[PBEsol (partly with r²SCAN force constants) + T-matrix and Boltzmann transport] 4H-silicon carbide (P6₃mc), La(Si) center, 1×10²⁰ cm⁻³ defects of charge -1 on quasi-cubic Si sites of the 4H lattice, ignoring scattering by free carriers (remark: the same calculation in r2SCAN missed its lab check on dopants that give free carriers; the defect's scattering is probably a little low; from a small supercell, whose images affect the defect strongly): lattice thermal conductivity at 300 K (perpendicular to c) = 125 W/(m K), lattice thermal conductivity at 300 K (along c) = 112 W/(m K)
[HSE06 (partly with r²SCAN force constants) + T-matrix and Boltzmann transport] indium gallium zinc oxide (R3m), Be(Zn) center, ordered structure, neutral defects, concentration 1 × 10²⁰ cm⁻³, directionally averaged (remark: the same calculation in r2SCAN missed its lab check; the real, disordered material conducts heat much less well): lattice thermal conductivity at 300 K (with only the defect's mass change) = 23.8 W/(m K), lattice thermal conductivity at 300 K (with only the defect's force-constant change) = 23.6 W/(m K)
[r²SCAN + T-matrix and Boltzmann transport] 2H-aluminum nitride, Cl(N) center, neutral, Cl relaxed off-center, directionally averaged (remark: this method missed its lab check; the change in the bonds probably reaches beyond the atoms calculated): lattice thermal conductivity at 300 K (1e17 defects/cm³) = 341 W/(m K), lattice thermal conductivity at 300 K (1e18 defects/cm³) = 321 W/(m K), lattice thermal conductivity at 300 K (1e19 defects/cm³) = 236 W/(m K), lattice thermal conductivity at 300 K (1e20 defects/cm³) = 96.2 W/(m K)
[PBEsol (partly with r²SCAN force constants) + T-matrix and Boltzmann transport] β-silicon nitride (P6₃/m), C(Si) center, direction-averaged, at a neutral defect density of 1e20 cm^-3 (remark: the same calculation in r2SCAN missed its lab check; this method makes the pure crystal's conductivity far too high): lattice thermal conductivity at 300 K (free paths limited by boundaries to 20 nm) = 19.9 W/(m K), lattice thermal conductivity at 300 K (free paths limited by boundaries to 100 nm) = 45.3 W/(m K), lattice thermal conductivity at 300 K (free paths limited by boundaries to 1000 nm) = 89.4 W/(m K)
[r²SCAN + T-matrix and Boltzmann transport] rock-salt magnesia, Y(Mg) center, charge state +1, free-carrier scattering neglected (remark: this method missed its lab check on dopants that give free carriers; the defect's scattering is probably a little low): lattice thermal conductivity at 300 K (1e17 defects/cm³) = 53.7 W/(m K), lattice thermal conductivity at 300 K (1e18 defects/cm³) = 53.5 W/(m K), lattice thermal conductivity at 300 K (1e19 defects/cm³) = 51.2 W/(m K), lattice thermal conductivity at 300 K (1e20 defects/cm³) = 39.7 W/(m K), lattice thermal conductivity at 300 K (1e21 defects/cm³) = 19.7 W/(m K)
[r²SCAN + T-matrix and Boltzmann transport] zinc-blende indium(III) arsenide (F4̄3m), Siᵢ center, charge state +2, free-carrier scattering neglected (remark: this method missed its lab check on dopants that give free carriers; the defect's scattering is probably a little low; the host's gap nearly or wholly closes in this functional): lattice thermal conductivity at 300 K (1e17 defects/cm³) = 24.2 W/(m K), lattice thermal conductivity at 300 K (1e18 defects/cm³) = 23.9 W/(m K), lattice thermal conductivity at 300 K (1e19 defects/cm³) = 22.2 W/(m K), lattice thermal conductivity at 300 K (1e20 defects/cm³) = 15.5 W/(m K), lattice thermal conductivity at 300 K (1e21 defects/cm³) = 8.02 W/(m K)
[HSE06 (partly with r²SCAN force constants) + T-matrix and Boltzmann transport] diamond (carbon), Nb(C) center, charge state +1, off-center Nb, free-carrier scattering neglected, defect concentration 1×10²⁰ cm⁻³ (remark: the same calculation in r2SCAN missed its lab check on dopants that give free carriers; from a small supercell, whose images affect the defect strongly): lattice thermal conductivity at 300 K (with only the defect's mass change) = 606 W/(m K), lattice thermal conductivity at 300 K (with only the defect's force-constant change) = 862 W/(m K)
[PBEsol (partly with r²SCAN force constants) + T-matrix and Boltzmann transport] alpha-aluminum oxide (R3̄c), As(O) center, defect charge -1, conc. 1E20 cm-3, w/o free-carrier scattering, directional avg. (remark: the same calculation in r2SCAN missed its lab check on dopants that give free carriers): lattice thermal conductivity at 300 K (with only the defect's mass change) = 30.5 W/(m K)